First-principles data

According to r²SCAN, an In atom (neighbours O at 2.11, 2.14, 2.14, 2.16 and 2.35 Å; nearest metal Ga at 2.97 Å; 2.27 Å from the defect) at an O vacancy (charge +2; the missing O was bonded to 1 In, 1 Ga and 1 Zn; nearest metals Zn at 1.7 Å, Ga at 2.0 Å, In at 2.3 Å, Ga at 2.6 Å and Ga at 2.8 Å) in amorphous In-Ga-Zn oxide (In:Ga:Zn = 1:3:2) (remark: such values missed their lab check, which had only other elements; a learned potential made the glass) has a ¹¹⁵In quadrupolar coupling constant C_Q of 143 MHz and an asymmetry parameter of the nuclear quadrupole interaction of 0.80.
At the LAK on r²SCAN geometries level, an In atom (bonded to 6 O; to 5 O without the defect; 2.55 Å from the defect) at interstitial H (charge -1; as a hydroxyl; nearest metals In at 2.4 Å, In at 2.5 Å, In at 2.6 Å, In at 2.8 Å and In at 3.1 Å) in In2O3 in the amorphous state (remark: such values missed their lab check, which had only other elements; a learned potential made the glass; the structure isn't a minimum in HSE06; metals trap two of the electrons, and in HSE06 such forms are almost never as stable as charge +1; includes a lasting rearrangement of the glass; the sign means little, as η is near 1) shows a ¹¹⁵In quadrupolar coupling constant C_Q of 141 MHz.
According to HSE06 on r²SCAN geometries, an In atom (bonded to 5 O and 1 H; to 6 O without the defect; 2.14 Å from the defect) at an O vacancy holding two H (charge +2; as one H on metal and a hydroxyl; the missing O was bonded to 3 In and 1 Ga; nearest metals In at 2.2 Å, In at 2.2 Å, In at 2.3 Å, Ga at 2.4 Å and In at 3.1 Å) in non-crystalline In–Ga–Zn oxide with [In]:[Ga]:[Zn] = 4:1:1 (remark: such values missed their lab check, which had only other elements; a learned potential made the glass) has a ¹¹⁵In quadrupolar coupling constant C_Q of 213 MHz.
According to r²SCAN, an In atom (bonded to 6 O; 3.81 Å from the defect) at an O vacancy holding one H (charge +1; as H on metal; the missing O was bonded to 2 Ga and 1 Zn; nearest metals Ga at 1.7 Å, Ga at 1.9 Å, Zn at 2.3 Å, Ga at 3.6 Å and In at 3.8 Å) in InGaZnO4 (amorphous, low density, 4.75 g/cm³) (remark: such values missed their lab check, which had only other elements; a learned potential made the glass) has a ¹¹⁵In quadrupolar coupling constant C_Q of -234 MHz and an asymmetry parameter of the nuclear quadrupole interaction of 0.87.
At the HSE06 on r²SCAN geometries level, an In atom (bonded to 6 O at 2.17 to 2.30 Å) in non-crystalline In–Ga–Zn oxide with [In]:[Ga]:[Zn] = 3:1:1 (defect-free, quenched sample 2) (remark: such values missed their lab check, which had only other elements; a learned potential made the glass; the sign means little, as η is near 1) shows a ¹¹⁵In quadrupolar coupling constant C_Q of 111 MHz.
At the HSE06 on r²SCAN geometries level, an In atom (bonded to 6 O; 2.63 Å from the defect) at interstitial H (charge -1; as a hydroxyl; nearest metals Ga at 2.6 Å, In at 2.6 Å, Ga at 2.6 Å, In at 2.7 Å and Ga at 3.1 Å) in non-crystalline In–Ga–Zn oxide with [In]:[Ga]:[Zn] = 2:2:1 (remark: such values missed their lab check, which had only other elements; a learned potential made the glass; it may ionize in a larger cell; metals trap two of the electrons, and in HSE06 such forms are almost never as stable as charge +1) shows a ¹¹⁵In quadrupolar coupling constant C_Q of -223 MHz.
At the LAK on r²SCAN geometries level, an In atom (neighbours O at 2.13, 2.18, 2.19, 2.21 and 2.34 Å; H at 2.01 Å; nearest metal Zn at 3.12 Å; 2.01 Å from the defect) at an O vacancy holding two H (charge 0; as two H on metals; the missing O was bonded to 3 In; nearest metals In at 2.0 Å, In at 2.4 Å, In at 2.5 Å, In at 2.6 Å and In at 3.1 Å) in non-crystalline In–Ga–Zn oxide with [In]:[Ga]:[Zn] = 5:1:6 (remark: such values missed their lab check, which had only other elements; a learned potential made the glass; includes a lasting rearrangement of the glass) shows a ¹¹⁵In quadrupolar coupling constant C_Q of -143 MHz and an asymmetry parameter of the nuclear quadrupole interaction of 0.59.
At the HSE06 on r²SCAN geometries level, an In atom (bonded to 6 O; 3.72 Å from the defect) at interstitial H (charge +1; as a hydroxyl; nearest metals In at 2.6 Å, In at 2.6 Å, Ga at 2.8 Å, In at 2.8 Å and In at 3.2 Å) in amorphous In-Ga oxide (In:Ga = 3:1) (remark: such values missed their lab check, which had only other elements; a learned potential made the glass; includes a lasting rearrangement of the glass; the sign means little, as η is near 1) shows a ¹¹⁵In quadrupolar coupling constant C_Q of 118 MHz.
At the LAK on r²SCAN geometries level, an In atom (bonded to 5 O; 2.62 Å from the defect) at an O vacancy holding two H (charge +2; as one H on metal and a hydroxyl; the missing O was bonded to 1 In, 1 Ga and 2 Zn; nearest metals Zn at 1.8 Å, Zn at 2.0 Å, Ga at 2.2 Å, In at 2.9 Å and Zn at 3.3 Å) in non-crystalline In–Ga–Zn oxide with [In]:[Ga]:[Zn] = 2:1:2 (remark: such values missed their lab check, which had only other elements; a learned potential made the glass; the sign means little, as η is near 1) shows a ¹¹⁵In quadrupolar coupling constant C_Q of -184 MHz.
According to LAK on r²SCAN geometries, an In atom (bonded to 5 O at 2.05 to 2.20 Å) in non-crystalline In–Ga–Zn oxide with [In]:[Ga]:[Zn] = 2:1:1 (defect-free, quenched sample 1) (remark: such values missed their lab check, which had only other elements; a learned potential made the glass) has a ¹¹⁵In quadrupolar coupling constant C_Q of 226 MHz.
According to r²SCAN, an In atom (bonded to 6 O at 2.11 to 2.59 Å) in non-crystalline In–Ga–Zn oxide with [In]:[Ga]:[Zn] = 1:1:4 (defect-free, quenched sample 2) (remark: such values missed their lab check, which had only other elements; a learned potential made the glass) has a ¹¹⁵In quadrupolar coupling constant C_Q of 234 MHz and an asymmetry parameter of the nuclear quadrupole interaction of 0.16.
At the r²SCAN level, an In atom (bonded to 5 O; 3.73 Å from the defect) at interstitial H (charge +1; as a hydroxyl; nearest metals In at 2.5 Å, In at 2.7 Å, In at 2.8 Å, In at 2.8 Å and In at 2.9 Å) in amorphous indium zinc oxide with an atomic In:Zn ratio of 5:1 (remark: such values missed their lab check, which had only other elements; a learned potential made the glass) shows a ¹¹⁵In quadrupolar coupling constant C_Q of 297 MHz and an asymmetry parameter of the nuclear quadrupole interaction of 0.63.
According to HSE06 on r²SCAN geometries, an In atom (bonded to 6 O at 2.12 to 2.28 Å) in amorphous In-Ga-Zn oxide (In:Ga:Zn = 3:1:2) (defect-free, quenched sample 5) (remark: such values missed their lab check, which had only other elements; a learned potential made the glass) has a ¹¹⁵In quadrupolar coupling constant C_Q of -110 MHz.
At the r²SCAN with semicore states level, an In atom (bonded to 5 O at 2.02 to 2.49 Å) in amorphous In-Ga oxide (In:Ga = 1:1) (defect-free, quenched sample 3) (remark: such values missed their lab check, which had only other elements; a learned potential made the glass) shows a ¹¹⁵In quadrupolar coupling constant C_Q of 323 MHz.
At the HSE06 on r²SCAN geometries level, an In atom (bonded to 5 O at 2.05 to 2.35 Å) (the higher in coupling of 2 such) in non-crystalline In–Ga–Zn oxide with [In]:[Ga]:[Zn] = 2:1:3 (defect-free, quenched sample 2) (remark: such values missed their lab check, which had only other elements; a learned potential made the glass) shows a ¹¹⁵In quadrupolar coupling constant C_Q of 296 MHz.
At the LAK on r²SCAN geometries level, an In atom (bonded to 5 O; 3.09 Å from the defect) at interstitial H (charge +1; as a hydroxyl; nearest metals Zn at 2.4 Å, Zn at 2.6 Å, Zn at 2.6 Å, Zn at 2.6 Å and Zn at 2.7 Å) in amorphous In-Zn oxide (In:Zn = 1:2) (remark: such values missed their lab check, which had only other elements; a learned potential made the glass; the structure isn't a minimum in HSE06) shows a ¹¹⁵In quadrupolar coupling constant C_Q of 163 MHz.
According to r²SCAN, an In atom (bonded to 6 O at 2.13 to 2.36 Å) in amorphous indium zinc oxide with an atomic In:Zn ratio of 1:1 (defect-free, quenched sample 2) (remark: such values missed their lab check, which had only other elements; a learned potential made the glass) has a ¹¹⁵In quadrupolar coupling constant C_Q of -205 MHz and an asymmetry parameter of the nuclear quadrupole interaction of 0.26.
According to r²SCAN, an In atom (bonded to 4 O and 1 H; to 6 O without the defect; 1.81 Å from the defect) at an O vacancy holding one H (charge -1; as H on metal; the missing O was bonded to 1 In, 1 Ga and 1 Zn; nearest metals In at 2.0 Å, Zn at 2.1 Å, Ga at 2.6 Å, Ga at 3.2 Å and Zn at 3.5 Å) in non-crystalline In–Ga–Zn oxide with [In]:[Ga]:[Zn] = 1:2:1 (remark: such values missed their lab check, which had only other elements; a learned potential made the glass; metals trap two of the electrons, and in HSE06 such forms are almost never as stable as charge +1; includes a lasting rearrangement of the glass) has a ¹¹⁵In quadrupolar coupling constant C_Q of 213 MHz and an asymmetry parameter of the nuclear quadrupole interaction of 0.30.